compound & space group & method & volume [Å³ per atom] \\
\hline
Pb3HfZr2O9 & P4/mmm & PBE & 14.6 \\